DFT results

Calculations on Y8Si5C (I-4) (+2.4% biaxial strain in the (001) plane, other dimensions held) with DFT (PBEsol) yield a near-Fermi-level density of states (DOS, window half-width ≈ 0.4 eV) of 0.426 states/eV per atom, a strain energy of 15.09 meV per atom and a mean biaxial stress (tension positive) of 4.233 GPa. With DFT (PBEsol), we obtain for hexagonal Laves phase Be2Mo a near-Fermi-level density of states (DOS, window half-width ≈ 0.4 eV) of 0.302 states/eV per atom. With HSE06 hybrid DFT, we obtain for InGa5PSb5 (P3m1, trigonal) (cell parameters taken from InGa5PAs5) a near-Fermi-level density of states (DOS, window half-width ≈ 0.4 eV) of 0.049 states/eV per atom. Calculations on CuPt3Al8 (Pm-3m, cubic) with r²SCAN+rVV10 yield a near-Fermi-level density of states (DOS, window half-width ≈ 0.4 eV) of 0.360 states/eV per atom. With DFT-LDA, we obtain for Ga2GeSb2Te7 (P-3m1, trigonal) a near-Fermi-level density of states (DOS, window half-width ≈ 0.4 eV) of 0.347 states/eV per atom. With AM05, we obtain for Zr2O (P-3m1) a near-Fermi-level density of states (DOS, window half-width ≈ 0.4 eV) of 0.400 states/eV per atom. Calculations on ZrAuAl (Amm2, orthorhombic) with HSEsol (remark: doubtful: the cells may differ in a second way, such as a distortion that only some of them made, so their differences needn't come from the stated change) yield a near-Fermi-level density of states (DOS, window half-width ≈ 0.4 eV) of 0.459 states/eV per atom. With rVV10, we obtain for Nb3WO8 (R3m, rhombohedral) a near-Fermi-level density of states (DOS, window half-width ≈ 0.4 eV) of 0.576 states/eV per atom and a maximum zone-centre vibrational frequency of the computational cell of 689.1 cm^-1. With DFT (PBEsol), we obtain for Pd2AgZn (P-1, triclinic) a near-Fermi-level density of states (DOS, window half-width ≈ 0.4 eV) of 0.448 states/eV per atom and a maximum zone-centre vibrational frequency of the computational cell of 228.2 cm^-1. Calculations on HfZr3C4 (Pm-3m, cubic) with DFT (PBEsol) yield a near-Fermi-level density of states (DOS, window half-width ≈ 0.4 eV) of 0.155 states/eV per atom, a GH of 175.9 GPa, a Young's modulus (Voigt–Reuss–Hill average) of 424.6 GPa, a maximum zone-centre vibrational frequency of the computational cell of 554.2 cm^-1, an excess enthalpy over a mechanical mixture of Fm-3m ZrC and Fm-3m HfC of 3.411 meV per atom and a Poisson's ratio (Voigt–Reuss–Hill average) of 0.207. With HSE06 hybrid DFT, we obtain for MgCuZnCdSe4 (I-4, tetragonal) a near-Fermi-level density of states (DOS, window half-width ≈ 0.4 eV) of 0.510 states/eV per atom and an excess enthalpy over a mechanical mixture of I-42m MgCuZn2Se4 and I-42m MgCuCd2Se4 of 1.620 meV per atom. Calculations on BaCa3Al8 (P3m1) with DFT-LDA yield a near-Fermi-level density of states (DOS, window half-width ≈ 0.4 eV) of 0.491 states/eV per atom.